First-principles data

* CrRuRhSi (F-43m, cubic), 99Ru Mössbauer spectroscopy: DFT-r2SCAN Ru IS vs. Ru metal -0.38 mm/s, EFG asymmetry parameter η at the Ru site 0.00
* Sn2SeS (Pmn21, orthorhombic): r2SCAN+rVV10 E_hull 5 meV per atom, cohesive energy 3.67 eV/atom, mass per unit volume 5.59 g/cm³, formation energy E_f calculated with spin–orbit coupling (SOC) -0.486 eV/atom
* TiTa3V8 (P3m1): DFT-r2SCAN DOS at the Fermi level 1.21 per eV per atom
* MgRu3Si2 (P4/mmm, tetragonal): DFT-r2SCAN average atomic basin volume of magnesium from Bader analysis 5.1 Å^3, average atomic basin volume of ruthenium from Bader analysis 18.3 Å^3, average atomic basin volume of silicon from Bader analysis 9.5 Å^3
* TlTaCl6 (C2/c, monoclinic): r2SCAN+rVV10 shifted to the HSE06 gap direct absorption edge (α = 1 μm⁻¹) 3.87 eV, calculated blueshift of the absorption onset from the bandgap 0.08 eV, direct absorption edge (α = 10 μm⁻¹) 4.06 eV, absorption coefficient at 589 nm from direct transitions 0.00 per μm, limiting efficiency of a 0.5-micrometre-thick solar cell based on the direct absorption spectrum 0.2 %
* Pt9InAl2 (P4/mmm, tetragonal): DFT-r2SCAN elastic modulus c11 317 GPa, elastic modulus c12 200 GPa, elastic modulus c13 192 GPa, elastic modulus c33 318 GPa, elastic modulus c44 99.4 GPa, elastic modulus c66 105 GPa
* Mg2Au5Ga (Pbam, orthorhombic): DFT-r2SCAN average interband ε₂ between 800 and 2500 nm 42
* Hg2InCl (Cmcm, orthorhombic): r2SCAN+rVV10 L* (CIELAB colour) 80, CIELAB a* -3, CIE b* -3, C*ab 4